Q: What does DFT (PBE) give for TiV [Fd-3m]?
A: The net spin moment is 0.0 μB/atom.

Q: What does DFT (PBE) give for Mn2CuAu3Al2 [Pn-3m]?
A: The net spin moment is 1.0 μB/atom.

Task: estimate the r2SCAN meta-GGA result for EuAlTeO6 [P312] (remark: the magnetic order is undecided).
Answer: net spin moment 0.7 μB/atom

Task: estimate the DFT (PBE) result for TbPd2CuIn2 [P-3m1] (remark: 4f moments left out).
Answer: net spin moment 0.0 μB/atom

Q: What does optB86b-vdW give for Na2AgBr3 [P-3m1]?
A: The net spin moment is 0.0 μB/atom.

Task: estimate the r²SCAN+rVV10 result for HfZrBr4 [Pmn21].
Answer: net spin moment 0.0 μB/atom

Task: estimate the r2SCAN meta-GGA result for Li6SiS4I2 [P1].
Answer: net spin moment 0.0 μB/atom

Q: What does DFT (PBE) give for TmPd2Si2 [I4/mmm] (remark: 4f moments left out)?
A: The net spin moment is 0.0 μB/atom.

Task: estimate the r2SCAN meta-GGA result for Si2ON2 [R3].
Answer: net spin moment 0.0 μB/atom

Q: What does r²SCAN+D3 give for Ca(OH)2·H2O [Pmm2]?
A: The net spin moment is 0.0 μB/atom.

Task: estimate the r2SCAN meta-GGA result for MgBe2TeO6 [Pc].
Answer: net spin moment 0.0 μB/atom

Task: estimate the r2SCAN meta-GGA result for HfNb2B2C [Cmmm].
Answer: net spin moment 0.0 μB/atom

Task: estimate the r2SCAN meta-GGA result for CeMoC2 [Pnma].
Answer: net spin moment 0.0 μB/atom

Q: What does r²SCAN+rVV10 give for Tl2TeBr6 [P4/mnc]?
A: The net spin moment is 0.0 μB/atom.

Task: estimate the DFT (PBE) result for U4Ru7Ge6 [Im-3m].
Answer: net spin moment 0.2 μB/atom

Q: What does r²SCAN+rVV10 give for Gd2Y3P4 [P-3m1] (remark: the magnetic order is undecided)?
A: The net spin moment is 0.0 μB/atom.